Computed values

| crystal | theory | remark | formation energy when neutral (from bcc Ta and bcc Mo) [eV] |
|---|---|---|---|
| free-standing 2H-MoS$_2$ monolayer with Ta at the Mo site | r2SCAN+rVV10 | not checked against measurements | -0.35 |